Compound; Theory; Remark; Activation enthalpy at 298 K relative to the separated reactants on the singlet surface [kJ/mol]
protolytic elimination of HCl from BCl2F + HF to form BClF2 in the gas phase; PBE0-D3(BJ)//ωB97X-D3(BJ); the same calculation in ωB97M-V missed its lab check on activation energies; 44.6